PET-OMat-S+D3(BJ) (machine-learned potential) run on MoCl6 [P-31m], at 0.5 GPa finished: volume = 24 Å³/atom
r²SCAN run on intermetallic LaPt [P6_3/mmc] finished: Debye temperature derived from elastic moduli = 167.3 K
SevenNet-l3i5+D3(BJ) (machine-learned potential) run on C6H8Tl2O4 [P-1] finished: volume = 11 Å³/atom
PBEsol run on Cu3PSSe3 [Cm] finished: unit-cell parameter a = 7.575 angstrom, length of lattice vector b = 7.647 angstrom, c-axis length = 6.486 angstrom, ρ_calc = 5.302 g cm⁻³, average nearest-neighbour interatomic distance = 2.230 angstrom, conventional-cell β = 125.1 °
r2SCAN+SOC run on intermetallic Au2CuIn [I4/mmm] (remark: doubtful: it includes the strain energy of another functional's geometry) finished: E_form = -0.1 eV per atom
LDA run on AuBF5 [P4/n] (remark: doubtful: a missing or small moment may come from starting with too little spin, or none) finished: calculated E_g = 0.0 eV
HSE06 run on RbBiSTe [R3m] finished: E_form = -0.7 eV per atom
LDA run on Ga5As2Bi3 [I-4m2], constrained to the Ga5As2Sb3 lattice finished: DOS within ~0.2 eV of E_F = 0.058 states/eV per atom
TPSS run on intermetallic Co2NiPd3 [P3m1], constrained to the Co2NiCu3 lattice finished: net magnetization = 0.8 Bohr magnetons per atom
HSE06 run on intermetallic MoFeIr2 [P4/mmm], ε_[001] = -1.2%, uniaxial finished: calculated E_g = 0.0 eV
PBEsol run on intermetallic Li3MgAl4 [P-4m2], constrained to the Li3MgIn4 lattice finished: DOS within ~0.2 eV of E_F = 0.401 states/eV per atom
PET-OMat-S (machine-learned potential) run on intermetallic Co2FePd [P4/nmm] finished: Hill shear modulus = 65.42 GPa, polycrystalline Young's modulus (Hill) = 174.1 GPa, C11 = 225.1 GPa, C12 = 131.7 GPa, C13 = 154.9 GPa, C33 = 208.7 GPa
HSE06 run on ordered Pb2ZnSe2.5Te0.5 [P-3m1] finished: volume = 26 Å³/atom
PBEsol run on intermetallic Fe5PtPd3Ni [P4mm], under biaxial strain of -0.5% in the (100) plane finished: DOS within ~0.2 eV of E_F = 0.701 states/eV per atom, spin polarisation of the electronic states near the Fermi level = -55.00 %, largest on-site spin moment = 2.859 Bohr magnetons, energy relative to the unstrained structure = 0.910 meV per atom, mean in-plane normal stress in the tension-positive convention = -2.179 GPa
r²SCAN run on rubidium silver gold selenide (RbAg2AuSe2) [C2/m] finished: harmonic mean of the directional hole effective masses = 0.533 m₀
DD-r2SCANH run on ordered Sr0.5Ca0.5Y2O4 [Amm2], +2.4% equibiaxial strain in (001), other strain components zero finished: calculated E_g = 5.8 eV
PET-OMAD-S (machine-learned potential) run on post-perovskite magnesium metagermanate, under biaxial strain of -1% in the (001) plane finished: energy relative to the unstrained structure = 2.412 meV per atom, mean in-plane normal stress in the tension-positive convention = -4.273 GPa
r²SCAN run on YCoSi2 [Cmcm], on the lattice of LaCoSi2 finished: DOS within ~0.2 eV of E_F = 0.480 states/eV per atom
MACE-MPA-0 (machine-learned potential) run on W6PtAl [Pm-3] finished: E_form = 0.0 eV per atom
SOGGA run on rhodium palladium oxide (RhPdO2) [R-3m], -2.4% [0001] uniaxial strain, lateral dimensions fixed finished: DOS within ~0.2 eV of E_F = 0.147 states/eV per atom, energy relative to the unstrained structure = 10.65 meV per atom, axial stress under uniaxial loading (tensile positive) = -12.03 GPa
rVV10 run on C8H32N4O16P4 [I-4], 1 GPa (remark: without LO-TO splitting) finished: highest phonon wavenumber at q = 0 (without LO–TO splitting) = 3264 cm-1
WC run on intermetallic TaTi [P4/nmm], under biaxial strain of +3% in the (100) plane finished: volume = 18 Å³/atom
rSCAN run on intermetallic Ti3AuIn2 [P4/mmm], under biaxial strain of -1.5% in the (001) plane finished: DOS within ~0.2 eV of E_F = 0.885 states/eV per atom
HSE06 run on TaSi7C8 [P3m1] (remark: doubtful: it includes the strain energy of another functional's geometry) finished: E_form = -0.2 eV per atom
SevenNet-l3i5 (machine-learned potential) run on magnesium gallium telluride (MgGa2Te4) [I422], 2 GPa finished: volume = 28 Å³/atom
r2SCAN+rVV10 run on intermetallic Mg3HfTi2Pd6 [Cmmm] (remark: doubtful: it includes the strain energy of another functional's geometry) finished: E_form = -0.7 eV per atom
r2SCAN+rVV10 run on intermetallic Ta6W5Mo [Immm] finished: DOS within ~0.4 eV of E_F = 0.729 states/eV per atom
PBEsol run on beryllium cadmium telluride (BeCd2Te3) [Cmc2_1] finished: absorption edge at α = 10 μm⁻¹ = 2.512 eV, R(589 nm) = 31.09 %, refractive index n (λ = 589 nm) = 3.506, k at 589 nm = 0.219, refractive index n (λ = 193 nm) = 1.229, k at 193 nm = 2.303
TM run on tantalum zirconium titanium oxide (TaZrTi2O8) [P422] (remark: doubtful: it includes the strain energy of another functional's geometry) finished: E_form = -3.1 eV per atom
PBEsol+SOC run on intermetallic CoPd5 [R32], under biaxial strain of -3% in the (0001) plane finished: calculated E_g = 0.0 eV
r²SCAN run on TaPtCoZn [F-43m] (remark: not the ground state) finished: bulk modulus B = 208 GPa
LDA run on ZrTe3 [P4/nmm] (remark: doubtful) finished: DOS within ~0.2 eV of E_F = 0.687 states/eV per atom